Computed values

Calculations on the (10-10) surface of HfTa2O6 (P-3m1) (6.3 Å film) with RPBE (remark: doubtful: the gap is so narrow that the bands may be crossed or inverted) yield a computed smallest direct gap of 0.220 eV. Calculations on Al-site Si in Ga₂AlAsSb₂ (Imm2) (1 of 5 replaced) with PET-OMat-S (machine-learned potential) yield a substitution energy of 1.2 eV. With DFT (r2SCAN), we obtain for delta′-dititanium nitride (101) (11.2 Å thin film) an E_vac − E_F of 2.8 eV. Calculations on ordered Hf₀.₅Zr₀.₅O₂ (C2/m) with MACE-MPA-0 (machine-learned potential) yield a volume of 11 Å3/atom. Calculations on NbWO₄ (010) (Cmmm) (14.2 Å thin film) with DFT (PBE) yield an average distance from each atom to its closest neighbor of 1.979 Å, a film thickness (nucleus to nucleus) of 13.82 Å and a minimum distance between any two atoms of 1.875 Å. Calculations on the neutral C vacancy in rock-salt zirconium carbide (supercell of 32 atoms, under zirconium-rich conditions) with DFT (PBE) yield a formation energy E_f of -0.7 eV. With DFT (PBEsol), we obtain for ordered Si₀.₇₅Ge₀.₂₅ (010) (Cc) (10.0 Å layer with hydrogen surface passivation) a conduction band minimum below the vacuum level of 4.0 eV. With MACE-MPA-0 (machine-learned potential), we obtain for ordered Cd₀.₅Mg₀.₅O (101̄0) (R3̄m) (5.4 Å thin film) a surface energy of 1.4 J/m^2.